## amorphous SiO2 with 4.1 OH per nm², C atom (bonded to 3 H and N; one of 4 alike) of intact adsorbed Hf(NEtMe)4, coverage 0.69 per nm²
HSE06 ΔSCF on r2SCAN+rVV10 geometries results
remark: its lab check passed, but had no case like this; one small patch, and a learned potential made the glass; the surface is metastable, as it has a lower form; at best metastable, as a reacted form is lower
C 1s BE (vs. E_vac of the adsorbate-free surface, one-point calibration to experiment): 290.88 eV